Calculated properties

When SrRu$_2$GeP [I4mm] is calculated with r²SCAN+D3(BJ)-ATM, the energy of formation is -0.82 eV/atom.
When YSeO$_3$F [P2$_1$/c] is calculated with rSCAN (remark: doubtful: it includes the strain energy of another functional's geometry), the energy of formation is -2.64 eV/atom.
We ran SevenNet-l3i5 (machine-learned potential) on HfZr3S6 [C2/m] and found that its energy of formation is -1.61 eV/atom.
When AgIn$_2$PSe$_2$ [I$\bar{4}$m2] is calculated with MACE-MPA-0 (machine-learned potential), the energy of formation is -0.35 eV/atom.
When Ti$_3$VAl$_2$C$_2$ [P$\bar{3}$m1] is calculated with HSE06, the energy of formation is -0.79 eV/atom.
We ran HSE06 on RuNi$_2$Cu [P4/mmm] (remark: doubtful: it includes the strain energy of another functional's geometry) and found that its energy of formation is 0.20 eV/atom.
When Mg$_4$Bi$_3$ [I$\bar{4}$3d] is calculated with PBEsol, the energy of formation is -0.20 eV/atom.
When HfZrCN [P3m1] is calculated with PET-OMat-S (machine-learned potential), the energy of formation is -1.27 eV/atom.
We ran vdW-DF-C09 on AgAu3GeSb3 [Pm-3m] (remark: doubtful: it includes the strain energy of another functional's geometry) and found that its energy of formation is 0.20 eV/atom.
We ran MACE-MPA-0 (machine-learned potential) on RbKAgAs [P2$_1$/m] and found that its energy of formation is -0.38 eV/atom.
We ran PET-OMat-S (machine-learned potential) on Br6Cs2Th [Fm-3m, #225] and found that its energy of formation is -2.01 eV/atom.
When CdPbP$_2$ [I$\bar{4}$2d] is calculated with PET-MAD-S 1.6 (machine-learned potential), the energy of formation is 0.01 eV/atom.
When ZrNb5Au2 [P-4m2] is calculated with optB88-vdW (remark: doubtful: it includes the strain energy of another functional's geometry), the energy of formation is -0.12 eV/atom.
When Cs$_2$KRbHg$_2$Te$_2$ [P4$_2$22] is calculated with HSE06, the energy of formation is -0.83 eV/atom.
We ran PBEsol on Ba$_4$AgZn [P4/mmm] and found that its energy of formation is -0.13 eV/atom.
When Sc4ZrCu5 [P4/mmm] is calculated with r2SCAN, the energy of formation is -0.24 eV/atom.